crystal & space group & case & theory & remark & result & experiment \\
\hline
(110)-oriented 3C-SiC surface & F$\bar{4}$3m & slab: large & RPBE & - & adsorption energy of C by RPBE 2.61 eV & - \\
Ba$_{13}$CaAcBi$_7$In$_6$O$_{42}$ & R3 & - & r²SCANh & - & volume 15.3 Å³/atom & - \\
PbMoO5 & C2/c & - & r²SCAN+U & - & density 5.19 g/cm³; energy above competing phases 148 meV/atom & - \\
B2 MnNi & - & - & r2SCAN & - & largest atomic moment 3.79 μB; magnetisation 2.25 T; size of the spin polarisation at Fermi level 38 %; lead of parallel spins over the best other order 141 meV per magnetic atom & - \\
BeSe & P63/mmc & - & r²SCANh & - & calculated band gap 1.23 eV & BeSe (F-43m): band gap = 4.0 eV \\
Co$_3$NiPt$_4$ & P4mm & - & r2SCAN & - & calculated band gap 0.00 eV & - \\
MgFe5O9 & P-1 & - & r²SCAN+U & - & volume 10.1 Å³/atom & - \\
Si$_2$O(PO$_4$)$_2$ & P1 & - & r²SCAN+rVV10 & - & net magnetic moment 0.00 μB/atom & - \\
Tl$_2$Ta$_3$HS$_6$ & P6$_3$/mcm & - & r2SCAN & - & net magnetic moment 0.00 μB/atom & - \\
Hf9C6As4 & P-3m1 & (0001) surface & r2SCAN & - & surface energy 0.27 J/m2 & - \\
AlCrVO7 & P-1 & - & r2SCAN & - & formation energy -2.41 eV/atom & - \\
Ga$_3$TeS$_2$ & Cmcm & - & the study of doping limits (r²SCAN+rVV10, against HSE06's band edges) & - & p-type doping limit above the valence-band top -0.44 eV & - \\
ThOS & P2$_1$3 & - & r²SCAN+rVV10 & - & net magnetic moment 0.00 μB/atom & - \\
ZrGaSi & Cmcm & - & r2SCAN & - & volume 17.3 Å³/atom & - \\
SrBeSbH & P3m1 & - & G0W0@r²SCAN (with r²SCAN's spin-orbit coupling added) & - & calculated least direct gap by G0W0 with spin-orbit coupling 2.96 eV; calculated excess of the least direct gap over the band gap by G0W0 with spin-orbit coupling 0.80 eV & - \\
Nb2MoGe2 & P4/mbm & - & r2SCAN & - & density 8.74 g/cm³; energy above competing phases 86 meV/atom; cohesive energy 5.57 eV/atom; states at Fermi level 0.55 per eV per atom & - \\
K$_3$Pr$_4$CuPd$_{24}$O$_{32}$ & Imm2 & - & PBEsol & 4f moments left out; the magnetic order is undecided & net magnetic moment 0.00 μB/atom & - \\
SrSO$_4$ & P2$_1$/c & carriers: electrons & HSE06 with spin-orbit coupling where it matters, at 300 K & - & density-of-states mass of the electrons in HSE06 0.48 mₑ & - \\
Y$_2$ReIr$_3$ & R$\bar{3}$m & - & r2SCAN & - & shear modulus 86 GPa; Young's modulus 226 GPa & - \\
MnTiN$_2$ & P2/c & - & r2SCAN & - & density 5.42 g/cm³; energy above competing phases 70 meV/atom; cohesive energy 5.57 eV/atom; states at Fermi level 0.05 per eV per atom & - \\
Ga$_5$IrSi$_3$O$_{15}$ & P2$_1$/m & carriers: electrons & HSE06 with spin-orbit coupling where it matters, at 300 K & - & density-of-states mass of the electrons in HSE06 0.40 mₑ & - \\
Ca3V2O8 & R-3m & (10-11) surface & r²SCAN+rVV10 & perhaps lowered by a distortion & surface energy 0.82 J/m2 & - \\
(0001)-oriented Ag$_{18}$AuHg$_3$In$_6$ surface & P6$_3$/m & - & RPBE & relaxed again to a volume 8% larger than its try's & adsorption energy of S by RPBE -0.44 eV & - \\
Ca$_2$Sc$_2$O$_5$ & R$\bar{3}$m & - & HSE06 & - & calculated band gap 5.48 eV & - \\